* non-crystalline HfO$_{2}$ with 6.7 surface OH groups per square nanometer, reaction O-H* + HfCl4 → O-HfCl3* + HCl at a full inhibitor layer of hexafluoroacetylacetone (enol) (bound by Hhfac + OH* → C5HO2F6* + H2O; 2.5 per nm²), 1.19 nm² periodic slab model: rev-vdW-DF2//r2SCAN+rVV10 (remark: not checked against measurements; one patch of a glass that a learned potential made; other bonds change too) energy of the separated products relative to the separated reactants -0.19 eV